| Compound | Space group | System | Theory | E$_{vac}$ − E$_{CBM}$ [eV] |
|---|---|---|---|---|
| CaMg2Bi2 | P-3m1 | (0001) surface, ending in half a plane of Ca over Bi, from the bulk band edges | r²SCAN+rVV10 | 1.4 |